{"compound": "cubic perovskite CsMnF₃", "method": "r2SCAN", "bulk modulus [GPa]": 69}
{"compound": "Mn6RhAl3", "space_group": "R-3m", "method": "r2SCAN", "bulk modulus [GPa]": 105}